- GaAl6P4As3 (R3m): r2SCAN static εr 10.1
- L12 Ag₃In: r²SCAN+SOC DOS within ~0.2 eV of EF 0.289 states/eV per atom, average vF 12.61 10⁵ m/s
- Cu₂GeS₂Se (Imm2, No. 44), -0.5% biaxial strain parallel to (001): MACE-MPA-0 (machine-learned potential) lowest zone-center optical phonon frequency (negative if imaginary) 66.03 cm^-1
- Ag₄In (I4/m, No. 87): PET-OMAD-S (machine-learned potential) elastic constant C44 37.97 GPa, νH 0.369, polycrystalline longitudinal sound velocity 3.562 km s⁻¹, transverse wave speed cT in a polycrystalline solid 1.623 km s⁻¹, Debye temperature from elastic constants 209.8 K
- FeIr₂Rh (I-4m2, No. 119), 2 GPa: LDA DOS within ~0.2 eV of EF 1.188 states/eV per atom, average vF 4.038 10⁵ m/s, spin polarization near the Fermi level -6.92 %, largest local magnetic moment (spin contribution) 1.493 Bohr magnetons
- Mg3ZnCl8 (C2): PBEsol one-third of the trace of the high-frequency dielectric tensor 2.480, n∞ (orientational average) 1.575
- SrPdAlSi₂ (I-4m2, No. 119): r2SCAN theoretical density 4.938 g cm⁻³, average distance from each atom to its closest neighbor 2.632 angstrom, cell parameter a 4.199 angstrom, unit-cell parameter c 10.57 angstrom, Sr-site bond length averaged over the 16 nearest neighbours 3.293 angstrom
- Pb3Sn2Se4Te (R3m), +2.25% shear strain between [0001] and [1-100]: HSE06 calculated electronic band gap 0.47 eV
- Li5AgCu4 (Cmmm): r2SCAN (remark: without LO-TO splitting) highest-frequency Γ mode without LO–TO splitting 446 cm^-1
- SrZrAu₂Zn₂ (P-3m1, No. 164): PBEsol (remark: without LO-TO splitting) highest-frequency Γ mode without LO–TO splitting 194 cm^-1
- Sc3Zn2Ga (P-3m1), +1.6% biaxial strain in the (0001) plane, other dimensions held: HSE06 calculated electronic band gap 0.00 eV
- K₂Cu₂SSe (Amm2, No. 38): r2SCAN average electron effective mass 0.38 m_e
- TiW₂NbC₄ (Pmm2, No. 25): HSE06 calculated electronic band gap 0.00 eV
- CaMgS2 (P4/mmm): DD-r²SCANH calculated smallest direct gap 4.128 eV
- HgCd2S2Se (Imm2): PBEsol (remark: without LO-TO splitting) highest-frequency Γ mode without LO–TO splitting 272 cm^-1
- AlAsSe₃ (C2/m, No. 12): N12 (remark: doubtful: it includes the strain energy of another functional's geometry) E_form -0.35 eV per atom